Simulation summary

transition-state theory on RPBE//r2SCAN+rVV10 predicts that the reaction SiH4(g) → SiH3* + H* (dissociative adsorption; SiH3 goes to the N atom and H to the Ga atom) at two bonded surface atoms (bare Ga and bare N) on clean GaN(10-10) (1.32 nm² cell) (remark: r2SCAN+rVV10 missed its lab check on barriers) has a log10 of the number of barrier crossings per second per free site from the gas at 1 Torr, 700 °C of 0.5, a log10 of the number of barrier crossings per second per free site from the gas at 1 Torr, 900 °C of 0.9 and a log10 of the number of barrier crossings per second per free site from the gas at 1 Torr, 1100 °C of 1.2.
transition-state theory on rev-vdW-DF2//r2SCAN+rVV10 predicts that the reaction O-H* + MoOCl4 → O-MoCl4(OH)* (addition across a double bond) on α-cristobalite SiO2(101) with 4.9 single silanols per nm² (1.63 nm² cell) (remark: not checked against measurements; a higher saddle may lie on the way) has a log10 of the number of barrier crossings per second per free site from the gas at 1 Torr, 100 °C of -4.7, a log10 of the number of barrier crossings per second per free site from the gas at 1 Torr, 200 °C of -3.7, a log10 of the number of barrier crossings per second per free site from the gas at 1 Torr, 300 °C of -3.1, a log10 of the number of barrier crossings per second per free site from the gas at 1 Torr, 400 °C of -2.6, a log10 of the rate constant in s⁻¹ from the adsorbed state at 100 °C of -1.4 and a log10 of the rate constant in s⁻¹ from the adsorbed state at 200 °C of 1.5.
transition-state theory on HSE06-D3(BJ)//r2SCAN+rVV10 predicts that the reaction SiH2Cl2(g) → SiHCl2* + H* (dissociative adsorption; SiHCl2 goes to the Si atom and H to the Ga atom) at the two atoms of one dimer (bare Si and bare Ga) on clean Si(001)-(2×1) (surface cell area 2.36 nm²) (remark: r2SCAN+rVV10 missed its lab check on barriers) has a log10 of the number of barrier crossings per second per free site from the gas at 1 Torr, 400 °C of 0.1, a log10 of the number of barrier crossings per second per free site from the gas at 1 Torr, 600 °C of 0.4, a log10 of the number of barrier crossings per second per free site from the gas at 1 Torr, 800 °C of 0.6, a log10 of the number of barrier crossings per second per free site from the gas at 1 Torr, 1000 °C of 0.8, a log10 of the rate constant in s⁻¹ from the adsorbed state at 400 °C of 6.3 and a log10 of the rate constant in s⁻¹ from the adsorbed state at 600 °C of 7.5.
transition-state theory on RPBE//r2SCAN+rVV10 gives the ligand transfer F* + GaCl3 → Cl* + GaFCl2, which hands Cl to a top Hf atom (originally bonded to 5 F and 3 O) on fluorinated (1̄11) facet of m-HfO₂ carrying 18.3 F per square nanometre (surface unit cell of 1.31 nm²) (remark: r2SCAN+rVV10 missed its lab check on barriers; a higher saddle may lie on the way; other bonds change too; the products lie above the transition state; the starting site has a lower form; the surface is metastable, as it has a lower form) a common logarithm of the reaction frequency per free site in s⁻¹ at 150 °C, gas supplied at 1 Torr of -15.2, a common logarithm of the reaction frequency per free site in s⁻¹ at 250 °C, gas supplied at 1 Torr of -12.2 and a common logarithm of the reaction frequency per free site in s⁻¹ at 350 °C, gas supplied at 1 Torr of -10.1.
transition-state theory on HSE06-D3(BJ)//r2SCAN+rVV10 gives the reaction SiH2Cl2(g) → SiH2Cl* + Cl* (dissociative adsorption) at neighbouring atoms of two dimers in one row (bare Ge and bare Ge) on otherwise H-covered Si(001)-2×1 (2.36 nm² cell) (remark: r2SCAN+rVV10 missed its lab check on barriers; a barrierless path may exist) a log10 of the number of barrier crossings per second per free site from the gas at 1 Torr, 400 °C of 3.8, a log10 of the number of barrier crossings per second per free site from the gas at 1 Torr, 600 °C of 3.3, a log10 of the number of barrier crossings per second per free site from the gas at 1 Torr, 800 °C of 3.0, a log10 of the number of barrier crossings per second per free site from the gas at 1 Torr, 1000 °C of 2.9, a log10 of the rate constant in s⁻¹ from the adsorbed state at 400 °C of 10.6 and a log10 of the rate constant in s⁻¹ from the adsorbed state at 600 °C of 10.9.
transition-state theory on ωB97M-V//r2SCAN+rVV10 with a CCSD(T) cluster correction gives the reaction SiCl2(g) + H* → SiHCl2* (insertion in a surface bond) at a surface Ge atom on H-covered Ge(110) (surface cell area 1.36 nm²) (remark: not checked against measurements) a log10 of the number of barrier crossings per second per free site from the gas at 1 Torr, 300 °C of -2.2, a log10 of the number of barrier crossings per second per free site from the gas at 1 Torr, 400 °C of -1.7, a log10 of the number of barrier crossings per second per free site from the gas at 1 Torr, 500 °C of -1.2, a log10 of the rate constant in s⁻¹ from the adsorbed state at 300 °C of 5.8, a log10 of the rate constant in s⁻¹ from the adsorbed state at 400 °C of 6.8 and a log10 of the rate constant in s⁻¹ from the adsorbed state at 500 °C of 7.5.
transition-state theory on RPBE//r2SCAN+rVV10 gives the reaction GeH4(g) → GeH3* + H* (dissociative adsorption; GeH3 goes to the Si adatom and H to the Si rest atom) at an adatom and the nearest rest atom (bare Si and bare Si) on clean (111) surface of silicon in its 2×2 adatom reconstruction (surface cell area 1.54 nm²) (remark: r2SCAN+rVV10 missed its lab check on barriers) a log10 of the number of barrier crossings per second per free site from the gas at 1 Torr, 400 °C of -2.6, a log10 of the number of barrier crossings per second per free site from the gas at 1 Torr, 600 °C of -1.1, a log10 of the number of barrier crossings per second per free site from the gas at 1 Torr, 800 °C of -0.1 and a log10 of the number of barrier crossings per second per free site from the gas at 1 Torr, 1000 °C of 0.7.
transition-state theory on RPBE//r2SCAN+rVV10 predicts that the reaction GeH4(g) + H* → GeH3* + H2(g) (exchange with a surface group; the molecule's Ge atom gives one of its own H atoms to the leaving group, and takes the surface's) at a surface Si atom on H-terminated Si₀.₇₅Ge₀.₂₅(001)-(2×1), pseudomorphically strained to Si (−1.0%) (surface cell area 2.36 nm²) (remark: not checked against measurements; a higher saddle may lie on the way; one random arrangement of the alloy; other bonds change too) has a log10 of the number of barrier crossings per second per free site from the gas at 1 Torr, 400 °C of -12.3, a log10 of the number of barrier crossings per second per free site from the gas at 1 Torr, 600 °C of -8.4, a log10 of the number of barrier crossings per second per free site from the gas at 1 Torr, 800 °C of -5.8 and a log10 of the number of barrier crossings per second per free site from the gas at 1 Torr, 1000 °C of -4.1.
transition-state theory on r2SCAN+rVV10 gives the reaction N-GaEt2* + NH3 → N-GaEt(NH2)* + C2H6 (co-reactant's ligand exchange; following N-H* + GaEt3 → N-GaEt2* + C2H6; the grafted Ga is bonded to one N and one NH2 of the surface) on β-Si₃N₄ (0001) surface with NH₂ and NH densities of 6.0 and 6.0 nm⁻², respectively (surface cell area 1.50 nm²) (remark: this method missed its lab check on barriers) a log10 of the number of barrier crossings per second per free site from the gas at 1 Torr, 100 °C of -10.6, a log10 of the number of barrier crossings per second per free site from the gas at 1 Torr, 200 °C of -7.6, a log10 of the number of barrier crossings per second per free site from the gas at 1 Torr, 300 °C of -5.6, a log10 of the number of barrier crossings per second per free site from the gas at 1 Torr, 400 °C of -4.2, a log10 of the rate constant in s⁻¹ from the adsorbed state at 100 °C of -6.0 and a log10 of the rate constant in s⁻¹ from the adsorbed state at 200 °C of -1.9.
transition-state theory on HSE06-D3(BJ)//r2SCAN+rVV10 predicts that the etch step CH3F(g) → CH3 (on 1 O) + F (on 2 In) (CH3F breaking its C-F bond) on clean bixbyite In₂O₃(111) surface (1.78 nm² supercell) (remark: not checked against measurements) has a decadic logarithm of the barrier-crossing frequency per vacant site in s⁻¹ from the gas at 1 Torr and 25 °C of -19.4, a decadic logarithm of the barrier-crossing frequency per vacant site in s⁻¹ from the gas at 1 Torr and 250 °C of -9.7, a decadic logarithm of the barrier-crossing frequency per vacant site in s⁻¹ from the gas at 1 Torr and 600 °C of -4.2, a log10 of the rate constant in s⁻¹ for reaction from the adsorbed state at 25 °C of -18.3, a log10 of the rate constant in s⁻¹ for reaction from the adsorbed state at 250 °C of -5.0 and a log10 of the rate constant in s⁻¹ for reaction from the adsorbed state at 600 °C of 2.2.
transition-state theory on rev-vdW-DF2//r2SCAN+rVV10 gives the reaction Al(CH3)3(g) + H* → Al(CH3)2* + CH4(g) (exchange with a surface group; the molecule's C atom bonds to the surface group's H atom, and the rest of the molecule stays on the surface) at a surface Al atom on H-covered AlN(0001) (H on three top atoms in four, 1.00 nm² cell) (remark: not checked against measurements; other bonds change too) a log10 of the number of barrier crossings per second per free site from the gas at 1 Torr, 1100 °C of -1.5, a log10 of the number of barrier crossings per second per free site from the gas at 1 Torr, 1350 °C of -1.3 and a log10 of the number of barrier crossings per second per free site from the gas at 1 Torr, 1600 °C of -1.2.
transition-state theory on r2SCAN+rVV10 gives the reaction NH3(g) + CH3* → NH2* + CH4(g) (exchange with a surface group; the molecule's H atom bonds to the surface group's C atom, and the rest of the molecule stays on the surface) at a surface Ga atom on otherwise H-covered GaN(0001), with one Si atom in the nearest like top site that isn't bonded to the site (H on three top atoms in four, a neighbouring Ga bears H, 1.05 nm² cell) (remark: not checked against measurements) a log10 of the number of barrier crossings per second per free site from the gas at 1 Torr, 700 °C of 4.5, a log10 of the number of barrier crossings per second per free site from the gas at 1 Torr, 900 °C of 4.1, a log10 of the number of barrier crossings per second per free site from the gas at 1 Torr, 1100 °C of 3.8, a log10 of the rate constant in s⁻¹ from the adsorbed state at 700 °C of 5.8, a log10 of the rate constant in s⁻¹ from the adsorbed state at 900 °C of 7.0 and a log10 of the rate constant in s⁻¹ from the adsorbed state at 1100 °C of 7.8.
transition-state theory on rev-vdW-DF2//r2SCAN+rVV10 gives the ligand transfer F* + HCl → Cl* + HF, which hands Cl to a top La atom (originally bonded to 9 F) on LaF₃(0001) surface (surface unit cell of 1.33 nm²) (remark: r2SCAN+rVV10 missed its lab check on barriers; the products lie above the transition state) a common logarithm of the reaction frequency per free site in s⁻¹ at 250 °C, gas supplied at 1 Torr of 4.6, a common logarithm of the reaction frequency per free site in s⁻¹ at 350 °C, gas supplied at 1 Torr of 4.2, a log10 of the rate constant (s⁻¹) from the adsorbed state at 150 °C of 9.8, a log10 of the rate constant (s⁻¹) from the adsorbed state at 250 °C of 10.3 and a log10 of the rate constant (s⁻¹) from the adsorbed state at 350 °C of 10.6.
transition-state theory on ωB97M-V//r2SCAN+rVV10 gives the reaction SiH2Cl2(g) + H* → SiH2Cl* + HCl(g) (exchange with a surface group; the two bonds swap partners) at a surface Si atom on 4H-polytype SiC(0001) covered by H (surface cell area 0.98 nm²) (remark: not checked against measurements) a log10 of the number of barrier crossings per second per free site from the gas at 1 Torr, 1100 °C of -9.1, a log10 of the number of barrier crossings per second per free site from the gas at 1 Torr, 1350 °C of -7.3 and a log10 of the number of barrier crossings per second per free site from the gas at 1 Torr, 1600 °C of -5.9.
transition-state theory on r2SCAN+rVV10 gives the etch step CHF3(g) → CHF2 (on 1 Mg and 1 O) + F (on 1 Mg) (CHF3 breaking its C-F bond) on unpassivated MgO(100) surface (1.41 nm² supercell) (remark: not checked against measurements) a decadic logarithm of the barrier-crossing frequency per vacant site in s⁻¹ from the gas at 1 Torr and 25 °C of -33.9, a decadic logarithm of the barrier-crossing frequency per vacant site in s⁻¹ from the gas at 1 Torr and 250 °C of -18.5, a decadic logarithm of the barrier-crossing frequency per vacant site in s⁻¹ from the gas at 1 Torr and 600 °C of -10.1, a log10 of the rate constant in s⁻¹ for reaction from the adsorbed state at 25 °C of -28.7, a log10 of the rate constant in s⁻¹ for reaction from the adsorbed state at 250 °C of -11.0 and a log10 of the rate constant in s⁻¹ for reaction from the adsorbed state at 600 °C of -1.5.
transition-state theory on r2SCAN+rVV10 gives the ligand transfer F* + SiCl2(CH3)2 → Cl* + SiFCl(CH3)2, which hands Cl to a top Sn atom (originally bonded to 6 F) on SnF₄(001) surface (surface unit cell of 1.65 nm²) (remark: this method missed its lab check on barriers; a higher saddle may lie on the way) a common logarithm of the reaction frequency per free site in s⁻¹ at 150 °C, gas supplied at 1 Torr of -5.2, a common logarithm of the reaction frequency per free site in s⁻¹ at 250 °C, gas supplied at 1 Torr of -4.3, a common logarithm of the reaction frequency per free site in s⁻¹ at 350 °C, gas supplied at 1 Torr of -3.6, a log10 of the rate constant (s⁻¹) from the adsorbed state at 150 °C of 4.1, a log10 of the rate constant (s⁻¹) from the adsorbed state at 250 °C of 5.8 and a log10 of the rate constant (s⁻¹) from the adsorbed state at 350 °C of 6.9.
transition-state theory on rev-vdW-DF2//r2SCAN+rVV10 gives the reaction O-H* + SiCl4 → O-SiCl3* + HCl (first ligand exchange) on hydroxylated α-Al2O3(0001), with 15.3 bridging OH per nm² (1.37 nm² cell) (remark: r2SCAN+rVV10 missed its lab check on barriers) a log10 of the number of barrier crossings per second per free site from the gas at 1 Torr, 100 °C of -4.3, a log10 of the number of barrier crossings per second per free site from the gas at 1 Torr, 200 °C of -3.1, a log10 of the number of barrier crossings per second per free site from the gas at 1 Torr, 300 °C of -2.3, a log10 of the number of barrier crossings per second per free site from the gas at 1 Torr, 400 °C of -1.7, a log10 of the rate constant in s⁻¹ from the adsorbed state at 100 °C of 1.9 and a log10 of the rate constant in s⁻¹ from the adsorbed state at 200 °C of 4.0.
transition-state theory on r2SCAN+rVV10 predicts that the etch step CH3F(g) → CH3 (on 1 O) + F (on 2 Sr) (CH3F breaking its C-F bond) on bare SrO-terminated tetragonal SrTiO₃(001) (surface unit cell of 1.21 nm²) (remark: not checked against measurements) has a common logarithm of the reaction frequency per free site in s⁻¹ at 25 °C, gas supplied at 1 Torr of -21.9, a common logarithm of the reaction frequency per free site in s⁻¹ at 250 °C, gas supplied at 1 Torr of -11.5, a common logarithm of the reaction frequency per free site in s⁻¹ at 600 °C, gas supplied at 1 Torr of -5.7, a log10 of the rate constant (s⁻¹) from the adsorbed state at 25 °C of -18.5, a log10 of the rate constant (s⁻¹) from the adsorbed state at 250 °C of -5.4 and a log10 of the rate constant (s⁻¹) from the adsorbed state at 600 °C of 1.7.